monoclinic Ga2O3, Sn_Ga-Li_Ga, charge -1, on the Ga site with 6 O at 1.94 to 2.07 Å, atom: Li with 6 O at 1.98 to 2.32 Å, part of the defect; HSE06 ΔSCF on r²SCAN geometries (remark: such values missed their lab check, which had only other elements); Li 1s core-level binding energy shift relative to substitutional Li on the Ga site in charge state -2: 0.43 eV
monoclinic HfO2 (space group P21/c), S on O's site next to interstitial Li, charge +1, on the O site with 3 Hf at 2.04 to 2.14 Å, atom: Li with 4 O at 1.82 to 2.14 Å, 3 Hf at 2.49 to 2.83 Å and 1 S at 2.68 Å, part of the defect; PBEsol ΔSCF on r²SCAN geometries (remark: such values missed their lab check, which had only other elements); Li 1s core-level binding energy shift relative to substitutional Li on the Hf site in charge state -3: 1.10 eV
wurtzite GaN (space group P63mc), Li on Ga's site next to interstitial H, charge -1, atom: Li with 1 H at 1.81 Å, 3 N at 1.92 Å and 3 Ga at 2.66 Å, part of the defect; HSE06 ΔSCF on r²SCAN geometries (remark: such values missed their lab check, which had only other elements); Li 1s core-level binding energy shift relative to substitutional Li on the Ga site in charge state -2: 1.00 eV
Si, Li_i-Pt_Si, charge +1, atom: Li with 9 Si at 2.44 to 2.73 Å and 1 Pt at 2.55 Å, part of the defect; r²SCAN ΔSCF (remark: such values missed their lab check, which had only other elements; the ground state's spin is unsure; one k-point can split like atoms by about 0.3 eV); Li 1s core-level binding energy shift relative to interstitial Li in charge state +1: -0.70 eV; Li 1s initial-state CLS vs. Li_i (q = +1): -0.64 eV; core-hole screening contribution to the Li 1s binding-energy shift with respect to the lithium interstitial with charge +1: -0.06 eV